Calculated properties

Task: estimate the SOGGA result for BaSrSnTe3 [C2] (remark: doubtful: it includes the strain energy of another functional's geometry).
Answer: enthalpy of mixing ΔH<sub>mix</sub> from the C2/c end members Ba<sub>2</sub>SnTe<sub>3</sub> and Sr<sub>2</sub>SnTe<sub>3</sub> 9.649 meV/atom

Task: estimate the hybrid DFT (HSE06) result for Ba<sub>3</sub>Sn<sub>2</sub>SrTe<sub>6</sub> [P1] (remark: doubtful: the cells may differ in a second way, such as a distortion that only some of them made, so their differences needn't come from the stated change).
Answer: enthalpy of mixing ΔH<sub>mix</sub> from the C2/c end members Ba<sub>2</sub>SnTe<sub>3</sub> and Sr<sub>2</sub>SnTe<sub>3</sub> 2.022 meV/atom